Simulation summary

PBEsol ΔSCF on r2SCAN+rVV10 geometries gives an O atom (in C6H20HfLaN3O2; bonded to 2 H and La; donating an H bond to O) of the adsorbed product of the step La-O-H* + Hf(NMe2)4 → La-O-Hf(NMe2)3* + HNMe2 (earlier: LaCp3 binds at O-H and loses Cp as CpH, then H2O replaces the grafted group's Cp with OH, releasing CpH (twice)) on (101) face of alpha-cristobalite SiO2 carrying 4.9 hydroxyls per square nanometre as single silanols (coverage = 0.61/nm2) (remark: its lab check passed, but had no case like this; the product may have lower forms; less sure, as electrons probably drifted into a level that the hole pulls down) a core-level O 1s binding energy (from the vacuum level of the adsorbate-free surface, calibrated to one measured line) of 539.39 eV and a core-level O 1s binding-energy shift (relative to the substrate's own line) of 1.45 eV.